First-principles data

Formula	Space group	System	Functional	Remark	(3+/+) CTL above the VBM [eV]	Shift per unit pressure of the (+3/+1) defect level measured from the valence band edge, E_T − E_V [meV/GPa]	Pressure coefficient of E_C − ε(+3/+1) [meV/GPa]
4H-carborundum	P63mc, #186	F_C–Si_C pair, ground-state structure at each charge state q	HSE06	not checked against measurements	0.49	-7	9